Simulation summary

Ta$_{2}$Eu$_{3}$O$_{3}$N$_{4}$ in I4/mmm | GGA-PBE | bulk modulus 164 GPa